{"compound": "Ir2Nb3Zr3", "space_group": "#155", "method": "GGA-PBEsol", "min. optical phonon freq. at Γ (imag. as negative) [cm⁻¹]": 108.7, "basal-plane resistivity due to electron-phonon scattering at room temperature [uOhm cm]": 34.13, "phonon contribution to the c-axis resistivity at room temperature [uOhm cm]": 33.73, "λe-ph": 0.455, "electron mean free path at room temperature [nm]": 4.058}
{"compound": "CoMnZrGe", "space_group": "#216", "system": "ε_biax = +3% in the (001) plane", "method": "r²SCAN", "min. optical phonon freq. at Γ (imag. as negative) [cm⁻¹]": 169.4}
{"compound": "TaCs3O2S2", "space_group": "#44", "system": "at 2 GPa", "method": "r²SCAN", "min. optical phonon freq. at Γ (imag. as negative) [cm⁻¹]": -72.29, "orientationally averaged electronic relative permittivity εr,∞": 3.164, "zero-frequency electronic refractive index (directional average)": 1.779}
{"compound": "AgTaO3", "space_group": "R-3c", "method": "GGA-PBEsol", "remark": "doubtful: two programs disagree under PBEsol", "min. optical phonon freq. at Γ (imag. as negative) [cm⁻¹]": 38.20}
{"compound": "T′-CuLa2O4", "method": "PET-OMat-S (machine-learned potential)", "min. optical phonon freq. at Γ (imag. as negative) [cm⁻¹]": 114.1}
{"compound": "ZrTe2", "space_group": "#166", "system": "at 3 GPa", "method": "LDA", "min. optical phonon freq. at Γ (imag. as negative) [cm⁻¹]": 104.3}
{"compound": "27R-SiC", "space_group": "#160", "system": "uniaxial ε_[0001] = +2%, ε⊥ = 0", "method": "r²SCAN", "min. optical phonon freq. at Γ (imag. as negative) [cm⁻¹]": 102.2, "orientationally averaged electronic relative permittivity εr,∞": 6.681, "zero-frequency electronic refractive index (directional average)": 2.585, "birefringence Δn (ne − no)": 0.076, "expt.": "unstrained SiC (moissanite, P63mc): size of the birefringence 0.043 (synthetic); unstrained SiC (wurtzite, P63mc): refractive index 2.648 (at 589.5 nm); unstrained SiC (α): electronic permittivity 6.7 (from n squared)"}
{"compound": "Re5V3", "space_group": "#123", "method": "HSE06", "min. optical phonon freq. at Γ (imag. as negative) [cm⁻¹]": 79.93}
{"compound": "In3Al2AsSb4", "space_group": "R3m", "system": "at 3 GPa", "method": "GGA-PBEsol", "min. optical phonon freq. at Γ (imag. as negative) [cm⁻¹]": 22.77}
{"compound": "InCl", "space_group": "Cmcm", "system": "+1.5% biaxial strain in the (001) plane, other dimensions held", "method": "r²SCAN", "min. optical phonon freq. at Γ (imag. as negative) [cm⁻¹]": 19.28, "orientationally averaged electronic relative permittivity εr,∞": 5.578, "zero-frequency electronic refractive index (directional average)": 2.362}
{"compound": "ZnCdSeTe", "space_group": "#24", "system": "at 6 GPa", "method": "GGA-PBEsol", "min. optical phonon freq. at Γ (imag. as negative) [cm⁻¹]": 25.49}
{"compound": "Rh3Ti2Y", "space_group": "#123", "system": "lattice fixed to that of YHf2Rh3", "method": "r²SCAN", "min. optical phonon freq. at Γ (imag. as negative) [cm⁻¹]": 50.77}
{"compound": "AgNa2P", "space_group": "#63", "method": "PET-OMAD-S+D3(BJ) (machine-learned potential)", "min. optical phonon freq. at Γ (imag. as negative) [cm⁻¹]": 70.12, "direction-averaged lattice contribution to the thermal conductivity at room temperature [W/(m·K)]": 2.291, "directionally averaged lattice thermal conductivity at room temperature without isotope scattering [W/(m·K)]": 2.296}
{"compound": "Cu2BaSiS4", "space_group": "#121", "system": "lattice fixed to that of SrCu2SiS4", "method": "r²SCAN", "min. optical phonon freq. at Γ (imag. as negative) [cm⁻¹]": 61.15, "orientationally averaged electronic relative permittivity εr,∞": 6.564, "zero-frequency electronic refractive index (directional average)": 2.562}
{"compound": "SbSO", "space_group": "#139", "system": "uniaxial ε_[110] = +2%, ε⊥ = 0", "method": "GGA-PBEsol", "min. optical phonon freq. at Γ (imag. as negative) [cm⁻¹]": -78.80}
{"compound": "GaSnNaF6", "space_group": "#149", "method": "GGA-PBEsol", "min. optical phonon freq. at Γ (imag. as negative) [cm⁻¹]": 38.61, "orientationally averaged electronic relative permittivity εr,∞": 2.727, "zero-frequency electronic refractive index (directional average)": 1.651, "birefringence Δn (ne − no)": 0.014}